Calculations on Zn₁₂Sb₅As₃O₂₄ [P1, #1] with hybrid DFT (HSE06) (remark: doubtful) yield a harmonic average of the effective mass of holes over crystal directions of 7.164 m₀.